First-principles data

Ag$_5$AuSe$_4$ in C2/m by r2SCAN => electric field gradient (EFG) V$_{zz}$ at gold nuclei 16.0 ×10²¹ V/m², EFG asymmetry parameter η at the Au site 0.65, unsigned quadrupole coupling constant (QCC) of Au 212 MHz, highest Au NQR frequency 113 MHz
CaPdPt$_3$B in P6/mmm by r2SCAN => electric field gradient (EFG) V$_{zz}$ at platinum nuclei -23.9 ×10²¹ V/m², EFG asymmetry parameter η at the Pt site 0.58
Pd$_2$Au$_2$Zn$_3$ in C2/m by r2SCAN => electric field gradient (EFG) V$_{zz}$ at gold nuclei 21.0 ×10²¹ V/m², EFG asymmetry parameter η at the Au site 0.03
AgAuSe4 in P2/c by r2SCAN => electric field gradient (EFG) V$_{zz}$ at gold nuclei 24.3 ×10²¹ V/m², EFG asymmetry parameter η at the Au site 0.23, unsigned quadrupole coupling constant (QCC) of Au 322 MHz, highest Au NQR frequency 162 MHz